DFT results

With optB88-vdW, we obtain for an isolated sheet of MoTe2 (two monolayers stacked with a 180° twist, tellurium above molybdenum) a CBM depth below vacuum of 4.10 eV. Calculations on an isolated sheet of BiSbSe2Te (double layer, interlayer rotation 180°, Se–Se eclipsed across the interface) with PBEsol+D3 yield a CBM depth below vacuum of 4.80 eV.